First-principles data

Formula	Symmetry	Method	Bulk modulus B$_{0}$ [GPa]
ZnIn$_{2}$SnSb$_{4}$	I$\bar{4}$2m, #121	r2SCAN+rVV10	48
K$_{2}$Sb$_{3}$Te$_{6}$	C2/m, #12	r2SCAN+rVV10	25
zinc-blende GaBi	F-43m	r2SCAN+rVV10	45
CuZnGaTe$_{3}$	Cm, #8	DFT-r2SCAN	52